[r2SCAN+D3(BJ)-ATM] (10-10)-oriented MgSc2SnO6 surface [P-3m1], 11.6 Å slab: ionization potential = 5.33 eV
[HSE06+D3] ordered HfS0.2Se1.6Te0.2 [Cm], freestanding sheet, 1L nanosheet: electron affinity (EA) = 4.77 eV
[r2SCAN+rVV10] TiSnSe4 [P2/c]: calculated electronic gap between occupied and empty levels = 0.121 eV
[HSE06+D3(BJ)] ScSCl [Pmmn], Zr substituting for Sc, 1 in 8 (remark: doubtful: it includes the strain energy of another functional's geometry): substitution energy E_sub = 1.84 eV
[HSE] orthorhombic digallium triselenide, neutral selenium monovacancy (3-fold site), 45 atoms per supercell: calculated max. energy gap near EF = 0.846 eV, calculated electronic gap between occupied and empty levels = 0.846 eV [observed: undoped Ga2Se3 (β, Cc): band gap 1.98 eV (300 K, electrical)]
[r²SCAN] CaNi4Si2 [P4_2/mnm]: calculated bandgap energy = 0.00 eV
[SevenNet-0 (machine-learned potential)] SrYCuS3 [Cmcm], cadmium-on-yttrium substitution, 1 of 6 replaced: substitution energy E_sub = 4.39 eV
[r²SCAN] BaPt4Al4, (101) film, about 8 Å thick (on the ordered crystal's own axes), with Zn for the outermost Al (remark: doubtful): mean density of states in a window of roughly ±0.2 eV centred on EF = 0.483 states/eV per atom
[GGA-PBEsol] (10-11)-oriented Ir4Rh surface [R-3m], 4.7 Å slab: surface energy = 3.14 J/m2
[r²SCAN] Ti2MoAl3 [Cmmm], (100) surface, 6.1 Å film: mean nearest-neighbor separation = 2.670 Å, vertical distance between the film's topmost and bottommost nuclei = 4.100 Å, minimum distance between any two atoms = 2.592 Å
[GGA-PBEsol] Y3MnAl3Si2 [P-62m]: volume = 18.7 Å^3/atom
[r2SCAN+D3(BJ)-ATM] In5GaP2As4 [P3m1], neutral In vacancy (site 5 of 5), 48-atom cell, from the pure elements (remark: doubtful: it includes the strain energy of another functional's geometry): formation energy E_f = 3.69 eV
[r²SCAN] L12-ordered CoPt3, magnesium-on-platinum substitution, 1 of 24 replaced (remark: doubtful): total magnetic moment per cell = 22.66 μB
[GGA-PBEsol] Ti4PdS8 [I-4m2]: longitudinal wave speed cL in a polycrystal = 5.312 km s⁻¹, transverse sound velocity vt of the polycrystalline aggregate = 2.397 km s⁻¹, θD from elastic constants = 303.7 K
[r²SCAN] WRhNi6 [I4/mmm], (100) surface, 7.3 Å film: calculated bandgap energy = 0.00 eV
[BEEF-vdW] Ir2Co2NiAl5 [P2/m], (110) surface, 5.3 Å film (remark: doubtful: it includes the strain energy of another functional's geometry): surface energy = 2.53 J/m2